crystal	space group	case	method	remark	result
rock salt lanthanum mononitride	Fm-3m, No. 225	-	r2SCAN	-	computed band gap 0.20 eV
lutetium(III) fluoride (LuF3)	R-3c, No. 167	-	r2SCAN+U+rVV10	-	volume 16.1 Å³/atom
LiAlSi	Pnma	-	LAK	-	net moment 0.00 μB/atom
Hf2OSeS2	Pmm2, No. 25	-	HSE06	-	computed band gap 1.53 eV
titanium beryllium telluride (Ti5BeTe2)	I4/mcm, No. 140	-	r2SCAN	-	volume 16.9 Å³/atom
rubidium polyphosphate (RbPO3)	P2_1/c, No. 14	-	PBE	-	net moment 0.00 μB/atom
Mn3RhIr4	Cmmm	transition: Curie	PBE force theorem, mean field	-	mean-field Curie temperature by the force theorem 1009 K
nickel hydride (Ni9H)	I4/mmm, No. 139	-	r2SCAN	the magnetic order is undecided	largest atomic moment 0.84 μB; magnetisation 0.74 T; size of the spin polarisation at Fermi level 76 %; lead of parallel spins over the best other order 2 meV per magnetic atom
rubidium titanium molybdenum oxide (RbTiMo2O8)	P-3m1, No. 164	-	r2SCAN	-	volume 17.6 Å³/atom
ordered MgTe0.5Se0.5	P-6m2, No. 187	-	HSE06	-	computed least direct gap 2.16 eV
SiIF3	P2_1/m, No. 11	-	r2SCAN+D4	-	density 3.22 g/cm³; energy above competing phases 30 meV/atom
Sr2CoNbO6	Fm-3m	-	HSE06	-	computed band gap 3.81 eV
Hf9Ge5Te7	P3m1	-	r2SCAN+rVV10	-	energy of formation -0.83 eV/atom
lithium technetium chloride (Li2TcCl6)	C2/m, No. 12	-	r2SCAN+rVV10	-	volume 21.1 Å³/atom
thallium chromium fluoride (TlCrF3)	P2_1/c, No. 14	-	r2SCAN+U	-	computed least direct gap 1.91 eV
W2MoIr6Zn	Pm	no spin	r2SCAN	-	bulk modulus 325 GPa
BrCl	P-1	-	r2SCAN+rVV10	-	volume 30.6 Å³/atom
potassium silver tantalum oxide (KAgTa2O6)	Fm-3m, No. 225	-	r2SCAN	-	net moment 0.00 μB/atom
yttrium bismuth arsenide (Y2BiAs)	R-3m, No. 166	compare: mixture	RPBE	-	volume in RPBE 28.78 Å³ per atom; formation energy in RPBE -1.175 eV per atom
lithium zinc aluminum sulfide (LiZn2AlS4)	I-42m, No. 121	-	G0W0 with the Wannier-Mott model (from r2SCAN)	with the Wannier-Mott model standing in for that equation	computed optical gap by G0W0 and the Bethe-Salpeter equation 4.64 eV
rubidium iron fluoride (RbFeF3)	P-1, No. 2	-	r2SCAN+U	-	density 4.27 g/cm³; energy above competing phases 33 meV/atom
Li4Ag2F11	P1	-	r2SCAN	-	energy of formation -2.04 eV/atom
SrCdSiS4	Ama2	-	PBE	-	volume 24.7 Å³/atom
intermetallic TmMgAg	P-62m, No. 189	-	PBE	4f moments left out	net moment 0.00 μB/atom
rubidium dysprosium copper selenide (Rb2DyCuSe3)	R-3m, No. 166	-	r2SCAN	-	density 5.25 g/cm³; energy above competing phases 20 meV/atom
lithium magnesium lead antimonide (Li3Mg5PbSb3)	R3m, No. 160	-	r2SCAN+rVV10	-	density 4.00 g/cm³; energy above competing phases 9 meV/atom; cohesive energy 2.66 eV/atom
KGa3	I-4m2	-	r2SCAN	-	density 4.33 g/cm³; energy above competing phases -29 meV/atom; cohesive energy 2.57 eV/atom
Li2CuFeO4	I-4m2	-	r2SCAN+U	-	energy of formation -1.63 eV/atom
YSiI	P-3m1, No. 164	-	r2SCAN+rVV10	-	volume 27.4 Å³/atom
CaFe2P2	I4/mmm	-	r2SCAN	-	energy of formation -0.76 eV/atom
Li3Y2As2P	R-3m, No. 166	-	r2SCAN+rVV10	-	net moment 0.00 μB/atom
lithium copper silicide (LiCu5Si2)	P4/mmm, No. 123	-	PBEsol	-	volume 11.5 Å³/atom